Simulation summary

crystal & space group & functional & E_f [eV per atom] \\
\hline
Pt3Pd2Zn4 & P-3m1 & PET-OMat-S (machine-learned potential) & -0.5 \\